r2SCAN+rVV10 predicts that Bi2PbTe2Se2 [R-3m, rhombohedral] has an energy spacing of the two uppermost valence bands of 0.79 eV.
r2SCAN+rVV10 gives C15H13ClN2O3 [P-1, triclinic] an electric field gradient (EFG) V_zz at chlorine nuclei of -2.76 ×10²¹ V/m², a η_Q(Cl) of 0.46, a magnitude of e²qQ/h at the Cl site of 5.46 MHz and a highest pure quadrupole resonance frequency of chlorine of 2.83 MHz.